DFT results

When a C atom (in C4H10AlO; bonded to H, O and 2 C) of reacted AlMe2(OiPr) (split into C4H10AlO (on Ru) and CH3 (on Ru)) on pristine ruthenium (0001) substrate (0.99 nm⁻² coverage) is calculated with RPBE ΔSCF on r2SCAN+rVV10 geometries (remark: its lab check passed, but had no case like this; other products may be lower), the binding energy E_b of the carbon 1s level with respect to the Fermi energy after calibration to one experimental line is 285.92 eV. We ran HSE06 ΔSCF on r2SCAN+rVV10 geometries on a C atom (in a molecule with no bond to the surface; bonded to 3 H and Si; one of 3 alike) of intact adsorbed SiMe3Cl on amorphous SiO2 with 4.1 OH groups/nm² (0.69 nm⁻² coverage) (remark: its lab check passed, but had no case like this; one small patch, and a learned potential made the glass; the surface is metastable, as it has a lower form) and found that its binding energy E_b of the carbon 1s level with respect to the vacuum level of the surface without adsorbates (calibrated to one measured line) is 289.51 eV. We ran PBEsol ΔSCF on r2SCAN+rVV10 geometries on a C atom (in CH3AlCl; bonded to 3 H and Al) of the adsorbed product of the step O-H* + AlMe2Cl → O-AlMeCl* + CH4 on hydroxyl-covered (0001) face of alpha-Al2O3 bearing 15.3 bridged OH groups per square nanometre (0.73 nm⁻² coverage) (remark: its lab check passed, but had no case like this; the product may have lower forms) and found that its binding energy E_b of the carbon 1s level with respect to the vacuum level of the surface without adsorbates (calibrated to one measured line) is 287.34 eV.